DFT results

At the ωB97X-D3(BJ) level, gaseous InCl2(iPr-amd)⁺ (doublet, cation of: dichloro(N,N'-diisopropylacetamidinato)indium) shows a distance between the central In atom and a coordinating Cl atom of 2.272 Å, a distance between the central In atom and a coordinating N atom of 2.255 Å, an angle Cl-In-Cl of 134 degrees, a narrowest Cl–In–N angle of 109 degrees, a largest Cl–In–N bond angle of 111 degrees and an angle N-In-N of 58 degrees.